Simulation summary

MoZr₂HfN₄ (Pmmm) by SevenNet-l3i5 (machine-learned potential) → enthalpy of formation -1.3 eV per atom
BaMoAsO6 (P312) by r2SCAN meta-GGA → enthalpy of formation -2.2 eV per atom